Calculated properties

With DSH+SOC, we obtain for AuPO4 (C2/c, monoclinic) a calculated energy band gap of 5.3 eV. With HSE06 hybrid DFT, we obtain for Al3AuLa2CaGe2 (Amm2, orthorhombic) a calculated energy band gap of 0.0 eV. Calculations on CdSnSeTe (P4mm, tetragonal) with HISS yield a calculated energy band gap of 0.0 eV. Calculations on Mn3Al (Fm-3m) with GGA-PBEsol (remark: not the ground state) yield a calculated energy band gap of 0.0 eV.